Simulation summary

[r²SCAN+rVV10] Br2/Si(111):H, with each top-layer Si bonded to a single H, non-dissociative adsorption, θ = 0.87 nm⁻² (remark: at best metastable, as a reacted form is lower in r2SCAN+rVV10): closest bonding distance of adsorbate Br to surface H = 2.09 Å, largest change in Br-Br bond length on adsorption = 0.070 Å
[r²SCAN+rVV10] Br2(ads) on Si0.5Ge0.5(100)-(2×1)-H, with two H per dimer, one on each atom, non-dissociative adsorption, θ = 0.82 nm⁻² (remark: one random arrangement of the alloy; at best metastable, as a reacted form is lower in r2SCAN+rVV10): closest bonding distance of adsorbate Br to surface H = 2.01 Å, largest change in Br-Br bond length on adsorption = 0.099 Å